When Pt2Ga2Al [P-3m1] is calculated with GGA-PBEsol, the resistivity ρ at 300 K is 10.4 μΩ-cm.

We ran revTPSS on Ga3AlN2Sb2 [Cmm2] (on the lattice of Ga3AlN2As2) and found that its calculated energy gap is 0.00 eV.

When Hg2Te2Se3S [Cm] (-1.5% biaxial strain in the (001) plane) is calculated with CAM-B3LYP+SOC, the calculated energy gap is 3.18 eV.

When InGa3As4 [Pmm2] (-0.5% biaxial strain in the (010) plane) is calculated with GGA-PBEsol (remark: doubtful: the gap is so narrow that the bands may be crossed or inverted), the calculated lowest direct bandgap is 0.092 eV. As measured, In0.25Ga0.75As (alloy, F-43m) has a band gap of 1.18 eV (film, strained on GaAs, optical measurement).